Computed values

Crystal & System & Functional & Remark & Gibbs energy of the reactant complex relative to the separated reactants (25 °C) [kJ/mol] & Gibbs energy of the first transition state relative to the separated reactants (Si-F forms, 25 °C) [kJ/mol] & Gibbs energy of the intermediate relative to the separated reactants (adduct, 25 °C) [kJ/mol] & Gibbs energy of the second transition state relative to the separated reactants (Si-O breaks and 3 H transfers, 25 °C) [kJ/mol] & Gibbs energy of the product complex relative to the separated reactants (25 °C) [kJ/mol] \\
\hline
aqueous cleavage of the Si-O bond of Si(OH)2-O in the ring Si(OH)2O(SiH2O)2 (a cluster model of strained SiO2) by two HF & associative route in 1 M pre-associated etchant with 3 extra explicit solvent waters & ωB97M-V/SMD//B3LYP-D4 & this method missed its lab check & 27.4 & 52.4 & 45.0 & 53.4 & 1.2 \\